Calculated properties

Crystal	Symmetry	Theory	Distance to the next valence band [eV]
C17H16F2O2	P-1	r²SCAN+rVV10	0.06
SbPO4	Cmcm	DFT-r2SCAN	0.00
CsRb3Cu2As2	Pm	r²SCAN+rVV10	0.47
Wadsley–Roth Nb9VO25	-	DFT-r2SCAN	0.00
La2MgN2I2	I4/mmm	r²SCAN+rVV10	0.92
Sr5(BO3)3F	Pnma	DFT-r2SCAN	0.00
C13H4O2S5	P-1	r²SCAN+rVV10	0.28
Y2Se3	C2/c	r²SCAN+rVV10	0.00
Cs2Er2HfTe6	C2/m	r²SCAN+rVV10	0.00
Pb4O(BO3)(PO4)	P21/c	DFT-r2SCAN	0.00
Tl4SnSe4	P21/c	r²SCAN+rVV10	0.00
Ag4BrClF2	Pmmn	DFT-r2SCAN	0.00